With LDA, we obtain for Lu,Ta-codoped polar orthorhombic HfO2 (Pca2₁) with 3.12% Lu and 3.12% Ta on the cation sites (unstressed, one Hf30LuTaO64 SQS, uniform polarization inversion, polar → tetragonal → reversed polar) (remark: not checked against measurements) an activation barrier for ferroelectric switching of 74.6 meV per formula unit, an energy offset of the reversed-polarization state from the starting state, without dopant migration of -1.0 meV per formula unit and a Ps = ΔP/2 along the c axis of 56.8 μC cm⁻².

With HSE06 ΔSCF on r2SCAN geometries, we obtain for a Ga atom (with a share of the trapped electrons; neighbours O at 1.86, 1.88 and 1.90 Å; nearest metal In at 2.64 Å; 2.19 Å from the defect) at an O vacancy holding one H (charge -1; as H on metal; the missing O was bonded to 2 Ga and 1 Zn; nearest metals Ga at 2.0 Å, Ga at 2.2 Å, In at 2.6 Å, Zn at 2.6 Å and Ga at 3.3 Å) in amorphous InGaZnO4 of low density (5.24 g/cm³) (remark: not checked against measurements; a learned potential made the glass; it may ionize in a larger cell; metals trap two of the electrons, and in HSE06 such forms are almost never as stable as charge +1; without the cell's charged background, about 0.2 eV higher per unit of positive charge) a Ga 2p XPS binding energy shift vs. the mean over Ga atoms in the defect-free film of -0.50 eV.